Simulation summary

SnH4 [C2/c], at 1 GPa; HSE06+D3 (remark: doubtful: two programs disagree under rVV10); relative volume change: -17.27 %
ordered Sn0.25Si0.75 [P3m1, no. 156], P = 2 GPa; r2SCAN meta-GGA; relative volume change: -2.440 %
ordered In0.5Ga0.5P0.25As0.75 [R3m, no. 160], P = 4 GPa; r2SCAN meta-GGA; relative volume change: -5.279 %
Sn3Ge2Si3 [P3m1], at 2 GPa; r2SCAN meta-GGA; relative volume change: -3.055 %
C1 O1 Zr2 [R-3m, no. 166], P = 2 GPa; r2SCAN meta-GGA; relative volume change: -0.928 %
Al1 B1 N2 [R3m, no. 160], P = 1.5 GPa; r2SCAN meta-GGA; relative volume change: -0.571 %
thallium bismuth disulfide [R-3m, no. 166], P = 1 GPa; r2SCAN meta-GGA; relative volume change: -2.064 %
InCu intermetallic [P6_3/mmc, no. 194], P = 20 GPa; r2SCAN meta-GGA; relative volume change: -14.81 %
ZrMn2O6 [P-31m], at 2.5 GPa; HSE06 hybrid DFT (remark: not the ground state); relative volume change: -1.025 %
NbPd2Al intermetallic [P4/mmm, no. 123], P = 2 GPa; r2SCAN meta-GGA; relative volume change: -1.027 %
aluminium monotelluride [R3m, no. 160], P = 3 GPa; r2SCAN+D3(BJ); relative volume change: -8.776 %
F6 N1 S2 Sb1 [C2/m, no. 12], P = 3 GPa; r2SCAN+D3(BJ); relative volume change: -11.50 %